First-principles data

Within RPBE//rev-vdW-DF2, surface decomposition of Al(CH3)3Cl* to Al(CH3)3* + Cl* on the Al termination of Al3Ti(110) (remark: only an estimate, as no saddle converged) is found to have an intrinsic activation energy of the surface step, from the adsorbed reactant of 0.17 eV.

Within RPBE//rev-vdW-DF2, IrCl(CO)* → IrCl* + CO* on Si-terminated IrSi(011) (b < a < c) is found to have an intrinsic activation energy of the surface step, from the adsorbed reactant of 0.84 eV.

the reaction CH3CH(CH3)CH2CH(CH3)CH3* → CH3CH(CH3)CH2C(CH3)CH3* + H* on Ru(10-11) was studied in optB88-vdW//rev-vdW-DF2 (remark: the same calculation in rev-vdW-DF2 missed its lab check), where its intrinsic activation energy of the surface step, from the adsorbed reactant equals 0.74 eV and its ETS − E(gas-phase reactant) equals -0.15 eV.

the reaction CH3C(O)NCH* → CH3C(O)NC* + H* on Cu(111) was studied in RPBE//rev-vdW-DF2, where its intrinsic activation energy of the surface step, from the adsorbed reactant equals 0.65 eV.

the reaction Ti(CH3CH(CH3)O)2* → Ti(CH3CH(CH3)O)* + CH3CH(CH3)O* on Si-terminated C54-TiSi2(111) was studied in r2SCAN+rVV10//rev-vdW-DF2 (remark: the same calculation in rev-vdW-DF2 missed its lab check), where its intrinsic activation energy of the surface step, from the adsorbed reactant equals 0.36 eV.

the fragmentation Ta(NH2)(HI)I3(a) → Ta(NH2)I3(a) + HI(a) on (10-11)-oriented ε-TaN with nitrogen termination was studied in rev-vdW-DF2 (remark: this method missed its lab check; further bonds break past the saddle), where its intrinsic activation energy of the surface step, from the adsorbed reactant equals 0.20 eV.

Within optB88-vdW//rev-vdW-DF2, the reaction SiN(C(CH3)(NCH3))(CH3)* → Me-amd* + Si* on Ni/Si-terminated NiSi(111) (Me-amd: N,N'-dimethylacetamidinate) (remark: the same calculation in rev-vdW-DF2 missed its lab check; the surface itself rearranges) is found to have an intrinsic activation energy of the surface step, from the adsorbed reactant of 0.73 eV.

the reaction Mo(cyclo[C(CH2)CHCHCHCHCH])(PhMe)* → Mo(PhMe)* + cyclo[C(CH2)CHCHCHCHCH]* on Mo(110) was studied in optB88-vdW//rev-vdW-DF2 (remark: the same calculation in rev-vdW-DF2 missed its lab check; the saddle has no imaginary mode on a rigid slab; the barrier may be far too high, as the path may not begin at the reactant's lowest pose), where its intrinsic activation energy of the surface step, from the adsorbed reactant equals 1.26 eV.

Within rev-vdW-DF2, MoO(NH3)_ads → MoO_ads + NH3_ads on Mo2N(001) (β phase, Mo/N surface termination) (remark: this method missed its lab check) is found to have an intrinsic activation energy of the surface step, from the adsorbed reactant of 1.09 eV.

Within optB88-vdW//rev-vdW-DF2, the reaction Cu(acac)2* → Cu(CH3C(O)CHC(CH2)O)(acac)* + H* on Al-terminated θ-CuAl2(001) precovered with 2.7 CH3CH(CH2)CH3 per nm² (1.83 nm² cell, acac: acetylacetonate) (remark: the same calculation in rev-vdW-DF2 missed its lab check on clean surfaces' barriers; the surface itself rearranges; it may split as it lands; the search may have missed a lower arrangement of the layer) is found to have an intrinsic activation energy of the surface step, from the adsorbed reactant of 1.03 eV.

the reaction Me-amd* → CH3NC(CH2)NCH3* + H* on Si-terminated MnP-type RhSi(011) (axes b < a < c) (Me-amd: N,N'-dimethylacetamidinate) was studied in RPBE//rev-vdW-DF2, where its intrinsic activation energy of the surface step, from the adsorbed reactant equals 1.53 eV.

the reaction cyclo[CCCHCHCHCH]* → CCHCHCHCHC* on Ru/Si-terminated CsCl-type RuSi(110) was studied in RPBE//rev-vdW-DF2, where its intrinsic activation energy of the surface step, from the adsorbed reactant equals 1.47 eV.

Within RPBE//rev-vdW-DF2, the reaction Al(N(CH3)2)(Cp)* → Al(Cp)* + N(CH3)2* on Al-terminated RuAl(100) is found to have an intrinsic activation energy of the surface step, from the adsorbed reactant of 0.58 eV.

the elementary step CH3O* → HCHO* + H* on the Ni-terminated (100) surface of δ-Ni2Si (axes b < a < c) was studied in rev-vdW-DF2 (remark: this method missed its lab check), where its intrinsic activation energy of the surface step, from the adsorbed reactant equals 0.98 eV.

Within RPBE//rev-vdW-DF2, the bond scission of adsorbed CH3CH(CH3)O that gives CH3C(CH3)O* and H* on nickel (111) is found to have an intrinsic activation energy of the surface step, from the adsorbed reactant of 1.05 eV.

Within optB88-vdW//rev-vdW-DF2, Ir(cyclo[C(CH2)CHCHCHCH])(cod)* → Ir(cod)* + cyclo[C(CH2)CHCHCHCH]* on Ir(111) (cod: 1,5-cyclooctadiene) (remark: the same calculation in rev-vdW-DF2 missed its lab check) is found to have an intrinsic activation energy of the surface step, from the adsorbed reactant of 0.41 eV.

the dissociation of adsorbed CH3CHCH into adsorbed CH2CHCH and H on the Co/Si-terminated CoSi2(110) surface was studied in r2SCAN+rVV10//rev-vdW-DF2 (remark: the same calculation in rev-vdW-DF2 missed its lab check), where its intrinsic activation energy of the surface step, from the adsorbed reactant equals 0.87 eV.

the reaction Co(CH2CCH2)(CO)3* → Co(CO)3* + CH2CCH2* on Co(0001) was studied in RPBE//rev-vdW-DF2, where its intrinsic activation energy of the surface step, from the adsorbed reactant equals 0.39 eV.

Within optB88-vdW//rev-vdW-DF2, the reaction COH* → OH* + C* on Si-terminated hexagonal MoSi2(10-11) (remark: the same calculation in rev-vdW-DF2 missed its lab check) is found to have an intrinsic activation energy of the surface step, from the adsorbed reactant of 0.69 eV.

Within rev-vdW-DF2, the reaction CH2NH2* → CH2* + NH2* on Si-terminated ZrSi2(021) (axes c < a < b) (remark: this method missed its lab check) is found to have an intrinsic activation energy of the surface step, from the adsorbed reactant of 1.60 eV.

Within RPBE//rev-vdW-DF2, the decomposition of adsorbed Sc(CH3CH(CH2)CH3)Cl2 to adsorbed ScCl2 and CH3CH(CH2)CH3 species on the Al/Sc-terminated (111) surface of Al3Sc (remark: an earlier saddle may be higher) is found to have an intrinsic activation energy of the surface step, from the adsorbed reactant of 0.34 eV.

Within rev-vdW-DF2, the reaction Rh(Me-amd)(CO)* → Rh(CO)* + Me-amd* on Al/Rh-terminated RhAl(110) (Me-amd: N,N'-dimethylacetamidinate) (remark: this method missed its lab check; the top lies below the separated reactants or products) is found to have an intrinsic activation energy of the surface step, from the adsorbed reactant of 0.32 eV.

Within optB88-vdW//rev-vdW-DF2, the reaction CHCC* → CCC* + H* on Al/Co-terminated CoAl(110) (remark: the same calculation in rev-vdW-DF2 missed its lab check; the program warned about an electronic state) is found to have an intrinsic activation energy of the surface step, from the adsorbed reactant of 0.75 eV.

the bond scission of adsorbed CF3C(O)CO that gives CC(CF3)O* and O* on rhodium (211) was studied in r2SCAN+rVV10//rev-vdW-DF2 (remark: the same calculation in rev-vdW-DF2 missed its lab check; the slab's lower magnetic state isn't used), where its intrinsic activation energy of the surface step, from the adsorbed reactant equals 0.72 eV.

the reaction CHCHCCHCH* → CHCHC* + C2H2* on Si-terminated PtSi(011) (axes b < a < c) was studied in r2SCAN+rVV10//rev-vdW-DF2 (remark: the same calculation in rev-vdW-DF2 missed its lab check), where its intrinsic activation energy of the surface step, from the adsorbed reactant equals 2.85 eV.

the reaction SiH3OH* → SiH3* + OH* on Si-terminated Mo3Si(110) was studied in RPBE//rev-vdW-DF2, where its intrinsic activation energy of the surface step, from the adsorbed reactant equals 0.41 eV and its ETS − E(gas-phase reactant) equals -0.55 eV.

Within RPBE//rev-vdW-DF2, the reaction CH2CHCH2* → CH2CH* + CH2* on Si-terminated NiSi2(111) is found to have an intrinsic activation energy of the surface step, from the adsorbed reactant of 1.95 eV.

the bond scission of adsorbed CH3C(CH2)CH3 that gives CH3C(CH)CH3* and H* on tungsten (110) was studied in rev-vdW-DF2 (remark: this method missed its lab check), where its intrinsic activation energy of the surface step, from the adsorbed reactant equals 0.44 eV and its ETS − E(gas-phase reactant) equals -1.27 eV.